Computed values

LaRh₂GaGe (I4mm), substitutional Al impurity at the Ga site, 1 in 5 by r²SCAN => density of states within about 0.4 eV of the Fermi energy 0.476 states/eV per atom
NdIrSi₃ (I4mm), neutral Nd vacancy, 25-atom cell by SOGGA => density of states within about 0.4 eV of the Fermi energy 1.198 states/eV per atom, spin polarisation in the vicinity of the Fermi level 70.66 %, net magnetic moment of the simulation cell (spin only) 12.98 μB, max. atomic spin moment ms 2.956 μB
Ca₄LaY₃Te₇S (Cm), far pair by r²SCAN => density of states within about 0.4 eV of the Fermi energy 0.429 states/eV per atom, defect–defect interaction energy (negative if attractive) 0.055 eV
SrScAs (I4/mmm), substitutional Ba impurity at the Sr site, 1 in 10 by PBEsol => density of states within about 0.4 eV of the Fermi energy 1.085 states/eV per atom
ZrAg3S4 (P-43m), neutral Ag vacancy, 32-atom cell by MVS => density of states within about 0.4 eV of the Fermi energy 0.692 states/eV per atom
Co5Al6 (C2/m), Sn substituting for Al (12-fold site), 1 in 18 by vdW-DF3-opt2 => density of states within about 0.4 eV of the Fermi energy 0.470 states/eV per atom
ZrWN₂ (P6̄) by r²SCAN => density of states within about 0.4 eV of the Fermi energy 0.160 states/eV per atom
ordered W₀.₅Mo₀.₅Rh (Pmm2) by TM => density of states within about 0.4 eV of the Fermi energy 0.784 states/eV per atom
BaLaO (P4/nmm), C substituting for O, 1 in 8 by r2SCAN+rVV10 => density of states within about 0.4 eV of the Fermi energy 1.005 states/eV per atom
V₅BGe₃ (P6₃/mcm), substitutional Pb impurity at the Ge site, 16.7% Pb by MGGAC => density of states within about 0.4 eV of the Fermi energy 0.717 states/eV per atom
Ni6BSi2 (P31m), neutral B-on-Si antisite, 27-atom cell by r²SCAN => density of states within about 0.4 eV of the Fermi energy 0.507 states/eV per atom
Pd₈Al (I4/mmm) by r²SCAN => density of states within about 0.4 eV of the Fermi energy 0.979 states/eV per atom
Ti4NiAgAl6 (Imm2), neutral Al vacancy (site 3 of 6), 24-atom cell by HSEsol => density of states within about 0.4 eV of the Fermi energy 0.523 states/eV per atom
YLuSi₂ (Pm) by HISS => density of states within about 0.4 eV of the Fermi energy 0.381 states/eV per atom, excess enthalpy over a mechanical mixture of Cmcm YSi and Cmcm LuSi 6.280 meV/atom
VPt4Pd2 (C2/m), neutral V-on-Pd antisite, 28-atom cell by r²SCAN => density of states within about 0.4 eV of the Fermi energy 0.958 states/eV per atom
A15 Cr₃Pt by HSE06 => density of states within about 0.4 eV of the Fermi energy 1.075 states/eV per atom
Pd₉NiSn₂ (P4/mmm), substitutional Pb impurity at the Sn site, 1 in 4 by WC => density of states within about 0.4 eV of the Fermi energy 0.999 states/eV per atom, spin polarisation in the vicinity of the Fermi level -21.62 %
Hf₄Zr₃C₃N₄ (Cm), substitutional P impurity at the C site (site 2 of 3), 1 in 9 by r2SCAN+SOC => density of states within about 0.4 eV of the Fermi energy 0.247 states/eV per atom
Sr₂Pt₃AgSn₄ (P4̄m2), substitutional Pd impurity at the Pt site (4-fold site), 1 in 12 by r²SCAN => density of states within about 0.4 eV of the Fermi energy 0.432 states/eV per atom
Pt2PTe3 (P-3m1) by HSE12 => density of states within about 0.4 eV of the Fermi energy 0.220 states/eV per atom
LaYS₂ (R3̄m), neutral S vacancy, 28-atom cell by MS0 => density of states within about 0.4 eV of the Fermi energy 0.484 states/eV per atom
Pt₅Cu₃ (P1), substitutional Pd impurity at the Pt site (site 4 of 5), 1 in 15 by r2SCAN+rVV10 => density of states within about 0.4 eV of the Fermi energy 0.814 states/eV per atom
theta-Al2Cu (I4/mcm) by TM => density of states within about 0.4 eV of the Fermi energy 0.339 states/eV per atom
MgTaIr₂ (P4/mmm), neutral Ir vacancy, 32-atom cell by PBEsol => density of states within about 0.4 eV of the Fermi energy 0.577 states/eV per atom
Ge₃C₂ (I4̄m2), neutral C vacancy (site 1 of 2), 50-atom cell by HSE06 => density of states within about 0.4 eV of the Fermi energy 0.110 states/eV per atom
Zr₃In₂Al (P4/mmm), substitutional Tl impurity at the Al site, 1 in 4 by LDA => density of states within about 0.4 eV of the Fermi energy 0.697 states/eV per atom
CdPtRh₂O₆ (Cmmm), neutral antisite Pt on the Rh sublattice, 30-atom cell by optB88-vdW => density of states within about 0.4 eV of the Fermi energy 0.563 states/eV per atom
D022 VAl₃, substitutional Re impurity at the vanadium site, 1 in 9 by rev-vdW-DF2 => density of states within about 0.4 eV of the Fermi energy 0.375 states/eV per atom
Hf₃VCN₃ (Amm2), neutral vanadium vacancy, 32-atom cell by r²SCAN => density of states within about 0.4 eV of the Fermi energy 0.212 states/eV per atom, spin polarisation in the vicinity of the Fermi level 5.86 %, net magnetic moment of the simulation cell (spin only) 4.807 μB, max. atomic spin moment ms 1.648 μB
ZrPd₈ (Immm) by SOGGA => density of states within about 0.4 eV of the Fermi energy 0.879 states/eV per atom
La2Cu2O5 (Pbam), Ta substituting for Cu, 1 in 8 by HSE06 (remark: doubtful: the average over energy may be far from the value at the Fermi level itself, and can even change the other way) => density of states within about 0.4 eV of the Fermi energy 0.071 states/eV per atom
BaBi4O6Cl2 (I4/mmm) by PBEsol+D3(BJ) => density of states within about 0.4 eV of the Fermi energy 0.161 states/eV per atom